* amorphous In-Ga oxide (In:Ga = 2:1), O atom (bonded to 3 In and 1 Ga at 1.88 to 2.28 Å), defect-free, quenched sample 4: DFT-r2SCAN (remark: such values missed their lab check; a learned potential made the glass) ¹⁷O quadrupolar coupling constant C_Q -2.75 MHz, asymmetry parameter η of the electric field gradient tensor 0.19
* AlH(CH3)2 adsorbed on Al/Sc-terminated Al3Sc(111) precovered with 2.5 (MeCp) per nm², 2.03 nm² cell: RPBE//rev-vdW-DF2 (remark: the same calculation in rev-vdW-DF2 missed its lab check on clean surfaces; the surface itself rearranges; the layer rearranges into a higher form than its reference, and a lower one may exist; may include a further rebuilding of the surface) energy of adsorption (negative = exothermic) 0.05 eV